DFT results

According to r²SCAN, a periodically ordered alloy containing 1 Sb_P per 8 P lattice sites in InP (indium phosphide) (F-43m, cubic) (cell formula In8P7Sb, SG F-43m, charge 0, tensile axis [111], other σij = 0) has a d_min(In–P) at peak stress (neighbor pairs of the unstrained lattice) of 2.58 Å, a length of the longest original In–P bond at the stress maximum of 3.00 Å, a d_min(In–Sb) at peak stress (neighbor pairs of the unstrained lattice) of 2.78 Å and a length of the longest original In–Sb bond at the stress maximum of 2.97 Å.